Simulation summary

Task: estimate the harmonic transition-state theory on rev-vdW-DF2 result for the loss of one H atom from adsorbed N₂H₄ to the Mo(110) surface, leaving NH₂NH* and H*, at a (CH₃)₃CN precoverage of 2.9 per nm² (periodic surface cell of 1.75 square nanometres) (remark: this method missed its lab check on clean surfaces' barriers).
Answer: 200 °C forward rate constant, log10(k/s⁻¹) 9.7, 300 °C forward rate constant, log10(k/s⁻¹) 10.3, 400 °C forward rate constant, log10(k/s⁻¹) 10.7 and log10 of the reverse rate constant in s⁻¹ at 300 °C, per site at unit coverages -3.6

Task: estimate the G0W0@ωB97X-D3(BJ)//ωB97X-D3(BJ) result for gaseous HC3N (name: cyanoacetylene) (remark: not checked against measurements).
Answer: binding energy of occupied level 5, counted from the highest, with levels of like energy grouped 22.1 eV, binding energy of occupied level 6, counted from the highest, with levels of like energy grouped 26.0 eV and binding energy of occupied level 7, counted from the highest, with levels of like energy grouped 29.3 eV